First-principles data

| Crystal | Space group | Case | Functional | Remark | Calculated maximum gap around the Fermi energy [eV] | Calculated energy separation between the highest filled and lowest empty states [eV] | Total magnetic moment per cell [μB] | Maximum site-projected spin moment [μB] |
|---|---|---|---|---|---|---|---|---|
| Bi2O2ClBr | P4mm | Pb at the Bi position (site 2 of 2), 1 out of 8 | PBE0 | doubtful: a hybrid seldom loses a moment, so this one has probably kept a false state from its start | 2.761 | 0.000 | 0.000 | 0.000 |